* CuTi (R-3m): PBEsol volumetric mass density 6.687 g/cm3, average nearest-neighbor distance 2.660 Å, cell length a 2.660 Å, lattice constant c 13.55 Å, shortest interatomic distance involving Cu 2.660 Å [experimental value: CuTi (amorphous): density 6.25 g/cm³]
* B5N6Sb (Amm2): PBE+D3(BJ) volumetric mass density 3.449 g/cm3, average nearest-neighbor distance 1.501 Å, cell length a 6.505 Å, b-axis lattice constant 2.602 Å, lattice constant c 14.78 Å, Sb-site bond length averaged over the 3 nearest neighbours 1.981 Å
* AsMnV (P4/nmm), (100) in-plane biaxial strain of +2.25%: PBEsol (remark: doubtful: the cells may differ in a second way, such as a distortion that only some of them made, so their differences needn't come from the stated change) volumetric mass density 7.406 g/cm3, average nearest-neighbor distance 2.473 Å, minimum distance from V to its nearest neighbors 2.501 Å, longest V–neighbour distance in the first coordination sphere 2.850 Å, perpendicular strain ε⊥ along the (100) normal -4.009 %
* Ba2BiO6Ta (P2_1/c): r2SCAN volumetric mass density 8.024 g/cm3, average nearest-neighbor distance 2.191 Å, cell length a 8.779 Å, b-axis lattice constant 5.988 Å, lattice constant c 5.988 Å, lattice angle β of the conventional cell 90.10 deg
* BaHf3O6 (P4/mmm): PBEsol volumetric mass density 9.407 g/cm3, average nearest-neighbor distance 2.179 Å, cell length a 4.091 Å, lattice constant c 8.110 Å, mean first-shell distance at the Hf site 2.409 Å
* GeS4Sb2 (R-3m): rev-vdW-DF2 volumetric mass density 4.703 g/cm3, average nearest-neighbor distance 2.547 Å, cell length a 3.481 Å, lattice constant c 44.86 Å, shortest interatomic distance involving Ge 2.443 Å
* Si2VW (Pmm2): PBE volumetric mass density 8.530 g/cm3, average nearest-neighbor distance 2.521 Å, cell length a 3.036 Å, b-axis lattice constant 3.764 Å, lattice constant c 4.956 Å, Si-site bond length averaged over the 6 nearest neighbours 2.540 Å
* Nb2O8Pb3 (C2): PBEsol volumetric mass density 7.604 g/cm3, average nearest-neighbor distance 1.984 Å, cell length a 9.870 Å, b-axis lattice constant 6.318 Å, lattice constant c 7.596 Å, lattice angle β of the conventional cell 120.4 deg
* NiPd2Sn (Pmmn): PBEsol volumetric mass density 11.04 g/cm3, average nearest-neighbor distance 2.700 Å, cell length a 4.489 Å, b-axis lattice constant 5.571 Å, lattice constant c 4.695 Å, Pd-site bond length averaged over the 12 nearest neighbours 2.750 Å
* BiO10P2Ta (Pm): PBE volumetric mass density 5.265 g/cm3, average nearest-neighbor distance 1.721 Å, cell length a 4.299 Å, b-axis lattice constant 3.733 Å, lattice constant c 12.03 Å, lattice angle β of the conventional cell 90.19 deg
* CaF2-type nickel disilicide, -1.5% [001] uniaxial strain: PBEsol volumetric mass density 4.881 g/cm3, average nearest-neighbor distance 2.333 Å, minimum distance from Si to its nearest neighbors 2.333 Å, longest Si–neighbour distance in the first coordination sphere 2.333 Å, strain averaged over the two transverse directions 0.660 % [experimental value: unstrained NiSi2 (cubic, Fm-3m): density 4.83 g/cm³ (298 K)]
* Ta (Im-3m), +0.5% biaxial strain in the (001) plane: PBEsol volumetric mass density 16.92 g/cm3, average nearest-neighbor distance 2.847 Å, minimum distance from Ta to its nearest neighbors 2.847 Å, longest Ta–neighbour distance in the first coordination sphere 2.847 Å, perpendicular strain ε⊥ along the (001) normal -0.647 % [experimental value: unstrained Ta (Im-3m): density 16600 kg/m³ (at STP)]
* Ag7InO4 (C2/m), under 20 GPa pressure: PBE volumetric mass density 8.831 g/cm3, average nearest-neighbor distance 2.065 Å, relative volume variation -24.07 %
* ordered Ge0.25Si0.75O2 (C2/m): PBE volumetric mass density 4.663 g/cm3, average nearest-neighbor distance 1.787 Å, cell length a 8.582 Å, b-axis lattice constant 5.494 Å, lattice constant c 4.303 Å, lattice angle β of the conventional cell 90.50 deg
* germanium-II: PBE volumetric mass density 6.258 g/cm3, average nearest-neighbor distance 2.681 Å, cell length a 5.163 Å, lattice constant c 2.892 Å, shortest interatomic distance involving Ge 2.681 Å [experimental value: Ge (diamond, Fd-3m): density 5.35 g/cm³ (293 K)]
* O6PbRu2Sn (R3): LDA volumetric mass density 9.408 g/cm3, average nearest-neighbor distance 2.059 Å, cell length a 5.642 Å, lattice constant c 11.98 Å, Ru-site bond length averaged over the 6 nearest neighbours 2.024 Å